First-principles data

| formula | symmetry | system | functional | remark | result |
|---|---|---|---|---|---|
| Co2NiCuAl4 | P4/mmm | neutral Ni-on-Cu antisite, 32-atom cell | PBEsol | - | density of states N(E) averaged over approximately EF ± 0.4 eV 0.539 states/eV per atom; spin polarization near EF -3.82 %; total spin magnetic moment of the cell 2.767 Bohr magnetons; maximum atom-resolved spin moment 0.327 Bohr magnetons |
| Al7Ba2Mg | P-4m2 | neutral Al vacancy (V_Al) (site 1 of 5), cell size N_atoms = 30 | r²SCAN | - | average outward breathing displacement of the defect's nearest neighbours 0.067 Å; displacement d_max of the most displaced host atom 0.100 Å |
| dihafnium sulfide (Hf2S) | P6_3/mmc | (11-20) surface, film thickness 8.4 Å | BEEF-vdW | - | calculated band gap 0.00 eV |
| Ni2PdS4 | I4_1/amd | neutral Ni on the Pd site (Ni_Pd), cell size N_atoms = 28 | r²SCAN | - | density of states N(E) averaged over approximately EF ± 0.4 eV 0.555 states/eV per atom |
| Hf4CuP | P4/mcc | (101) surface, 4.0 Å film | r²SCAN | - | density of states N(E) averaged over approximately EF ± 0.2 eV 0.892 states/eV per atom |
| ordered In0.125Ga0.875As0.125P0.875 | Pm | intermediate pair | GFN1-xTB (tight binding) | doubtful: the cells may differ in a second way, such as a distortion that only some of them made, so their differences needn't come from the stated change | energy of the pair relative to the two isolated defects 0.030 eV |
| Sc4IrCoNi2 | R-3m | (11-20) surface, 8.9 Å film | r2SCAN+rVV10 | - | density of states N(E) averaged over approximately EF ± 0.2 eV 0.613 states/eV per atom |
| B2 NiAl | Pm-3m | W substituting for Al, 1 in 16 | TASK | - | density of states N(E) averaged over approximately EF ± 0.4 eV 0.460 states/eV per atom |
| CNNb2 | Cmc2_1 | (110) surface, film thickness 8.2 Å | r²SCAN | - | work function Φ 2.86 eV |
| AlFe2 | - | thin (0001)-oriented layer, t_film ≈ 10 Å, surface ∥ parent {111}_cubic | optB86b-vdW | - | magnetization M 1.40 μ_B/atom |
| ordered TiTa0.5Nb0.5C2 | Pmmm | neutral Nb vacancy (V_Nb), cell size N_atoms = 32 | r²SCAN | - | density of states N(E) averaged over approximately EF ± 0.4 eV 0.255 states/eV per atom |
| copper zinc tin sulphide (Cu2ZnSnS4) | I-42m | Co-for-Cu substitution (Co_Cu), 1 of 8 replaced | LDA | doubtful: the moment doesn't fit the electron count, so bands are partly filled on this k-mesh | calculated electronic gap between occupied and empty levels 0.000 eV |
| AuGa3Sc4 | Pmm2 | neutral native Sc interstitial (Sc_i), cell size N_atoms = 32 | PBEsol | - | density of states N(E) averaged over approximately EF ± 0.4 eV 0.801 states/eV per atom |
| Na2NbO4Tl | I-42m | - | vdW-DF3-opt2 | - | calculated largest gap near EF 3.428 eV; calculated electronic gap between occupied and empty levels 3.428 eV |
| Al5Ge | Cmmm | neutral B interstitial (B_i), cell size N_atoms = 36 | LDA | - | density of states N(E) averaged over approximately EF ± 0.4 eV 0.383 states/eV per atom |
| Ge10Si5C | P1 | - | HSEsol | - | density of states N(E) averaged over approximately EF ± 0.4 eV 0.031 states/eV per atom |